DFT results

According to DD-PBE0 on HSE06 geometries, the (Au_{Si}–Fe_{i}) defect complex in diamond cubic silicon (charge +1, spin 1, about Cs symmetry, nucleus: Au with 4 Si at 2.33 to 2.49 Å and 1 Fe at 2.59 Å, part of the defect, 2.59 Å from the atom with the most spin) (remark: transition-metal guests' couplings missed their lab check; may be spin-contaminated; the orbital term is left out, and may be large) has an isotropic ¹⁹⁷Au hyperfine coupling a of 29.2 MHz and an axial ¹⁹⁷Au hyperfine coupling b (A∥ = a + 2b) of -4.55 MHz.